## CuZrTa (#107), (100) surface plane, film thickness 8.6 Å
r²SCAN+SOC results
calculated band gap: 0.00 eV